First-principles data

## CoInF₆ [P1̄]
HSE06 results
computed least direct gap: 4.01 eV

## MgAg₂Au [I4̄m2]
r2SCAN results
interband ε2 (0.5 eV): 35
interband ε2 (0.75 eV): 26
interband ε2 (1 eV): 22
interband ε2 (1.25 eV): 10
interband ε2 (1.5 eV): 5.1
interband ε2 (2 eV): 2.2